Simulation summary

Formula & Symmetry & Functional & Remark & Result \\
\hline
MgGaSb & Pnma & DFT-r2SCAN & - & Ga 4s partial density of states at the Fermi level per eV per Ga atom 0.024; Ga 4p partial density of states at the Fermi level per eV per Ga atom 0.092; Sb 5s partial density of states at the Fermi level per eV per Sb atom 0.027; Sb 5p partial density of states at the Fermi level per eV per Sb atom 0.040 \\
K₃LaTb₂Se₆ & C2/m & r2SCAN+rVV10 & - & energy spacing of the two uppermost valence bands 0.00 eV \\
Sr4RhNbO8 & Cmmm & DFT-r2SCAN & - & electric field gradient V_zz at Rh -2.77 ×10²¹ V/m²; rhodium electric field gradient (EFG) asymmetry parameter 0.08; electric field gradient V_zz at Nb 2.68 ×10²¹ V/m²; niobium electric field gradient (EFG) asymmetry parameter 0.11; magnitude of e²qQ/h at the Nb site 20.7 MHz; frequency of the uppermost Nb NQR line 3.45 MHz \\
RbLiGd₂S₄ & Cmcm & r2SCAN shifted to the HSE06 gap & - & refractive index along the a axis at 589 nm 2.39; refractive index n_b at 589 nm 2.32; RI at 589 nm (along c) 2.36 \\
ZnMnSe₂ & R3m & r2SCAN shifted to the HSE06 gap & - & long-wavelength refractive index 2.43; electronic dielectric constant 5.91; n(589 nm) 2.60; birefringence in the long-wavelength limit 0.032; 589 nm birefringence 0.043; direct absorption onset at α = 1 μm⁻¹ 2.69 eV \\
Ca₅Bi₃F & I4/mcm & r2SCAN+rVV10 & - & volume 29 Å3/atom \\
La₃Ge₃Cl₂ & C2/m & r2SCAN+rVV10 & - & C_abs/V of a small sphere in water (400–700 nm) 11 μm²/μm³; C_abs/V of a small sphere in water (700–1350 nm) 6.7 μm²/μm³ \\
Sr3CuNb2O9 & C2/m & DFT-r2SCAN & - & bulk modulus 145 GPa \\
CaAg₄Zn₂Al & R3̄m & DFT-r2SCAN & - & ΔE_f -0.1 eV/atom \\
Cs₃KCd₂Br₈ & P3̄m1 & r2SCAN+rVV10 shifted to the HSE06 gap & - & n_⊥c (λ = 589 nm) 1.71; RI at 589 nm (along c) 1.77 \\
C₁₂H₁₀N₄O₂ & P2₁/c & r2SCAN+rVV10 & - & volume 9 Å3/atom \\
Ba3SiO5 & I4/mcm & DFT-r2SCAN & - & energy spacing of the two uppermost valence bands 0.00 eV \\
K6NiCl8 & Fm-3m & r2SCAN+U+rVV10 & - & nearest-neighbour Ni–Cl distance 2.48 angstrom; nearest-neighbour K–Cl distance 3.06 angstrom \\
IrPtAg & P4/nmm & DFT-r2SCAN & - & ΔE_f 0.0 eV/atom \\
TlCu(SO₄)(OH) & P2₁/m & r2SCAN+rVV10 & - & elastic stiffness constant C46 -0.2 GPa \\
La₂GaSe & Cmcm & r2SCAN+rVV10 & - & colour parameter L* 70; a* -1; b* (CIELAB color) 5; CIELAB chroma C* 5 \\
Ti₂Rh₅Pt & Pbam & DFT-r2SCAN & - & real part of the dielectric function at 633 nm 0.03; Im(ε) at 633 nm 47 \\
Ni(O2)2(SO4)2 & P-1 & r2SCAN+rVV10 & - & Ni 3d partial density of states at the Fermi level per eV per Ni atom 1.19; S 3p partial density of states at the Fermi level per eV per S atom 0.014; O 2p partial density of states at the Fermi level per eV per O atom 0.49 \\
Nb5Ga13 & Cmmm & DFT-r2SCAN & - & Nb 4d partial density of states at the Fermi level per eV per Nb atom 0.81; Ga 4s partial density of states at the Fermi level per eV per Ga atom 0.012; Ga 4p partial density of states at the Fermi level per eV per Ga atom 0.072 \\
KHg₂FeCl₈ & P1̄ & r2SCAN+U+rVV10 & - & volume 26 Å3/atom \\
MnCoNiIn & F4̄3m & DFT-r2SCAN & metallic, and in good metals electrons carry most of the heat & K/G 1.93; longitudinal sound velocity 5.27 km s⁻¹; shear-wave speed c_s 2.91 km s⁻¹; average elastic wave velocity v_m 3.25 km s⁻¹; θ_Debye 405 K; κ_ph,min 1.1 W/(m·K) \\
ErNiC₂ & Amm2 & DFT-r2SCAN & - & bare plasma frequency ω_pl 3.30 eV; v_F,rms 4.49 ×10⁵ m/s; ρ·λ 21.1 ×10⁻¹⁶ Ω m²; minimum plasma energy ħω_p 1.89 eV; ω_p,max 4.76 eV; resistivity–mean free path product along the best axis 10.0 ×10⁻¹⁶ Ω m² \\
Ra₂TeF₂ & I4/mmm & DFT-HSE06 & - & computed electronic band gap 3.4 eV \\
WPt₅Zn₄ & P4/mmm & DFT-r2SCAN & - & average interband ε₂ between 800 and 2500 nm 43 \\